Simulation summary

r²SCAN predicts that ferroelectric Pca21-phase Hf₀.₅Zr₀.₅O₂ with uncompensated V_O (1.56% of O sites) (stress-free, one quasi-random Hf16Zr16O63 cell, uniform polarization reversal through the tetragonal structure) (remark: not checked against measurements) has an energy barrier for polarization reversal of 59.9 meV per formula unit, a ΔE(reversed − initial), same dopant site occupancy of -0.3 meV per formula unit and a half of the polarisation reversal 2P_s along the c-axis of 52.7 μC/cm².
RPBE gives tantalum nitride (P6̄m2, hexagonal) (WC-type structure, in tension along [10-11], other stresses relaxed) (remark: the same calculation in r2SCAN missed its lab check) a theoretical tensile strength, taken at the first true-stress peak of 33.2 GPa.
r²SCAN+rVV10 gives the band of the symmetric C-H stretch of CH3 bonded to Si (3 modes per cell) at the reacting site after the step Si-H* + SiMe3(NMe2) → Si-SiMe3* + HNMe2 on hydrogen-terminated silicon (100)-(2×1) with one hydrogen atom at each end of every dimer (1.2 nm² cell) (remark: not checked against measurements; this method's intensities are noisy on Si and Ge, and weak ones by twofold or more; the product may have lower forms) a surface-normal component of the infrared intensity per cell of 8.1 km/mol.
HISS gives a molecule of O₂ occupying an interstice of the amorphous InGaZnO₄ network (at a site beside a void where it rests at charge 0 as a triplet O2 molecule, with O bonded to no metal, and O bonded to no metal) (remark: a learned potential made the glass; not checked against measurements, and a related check on crystals missed; one site in one model; includes a lasting rearrangement of the glass) an effective U parameter (correlation energy) of 0.06 eV.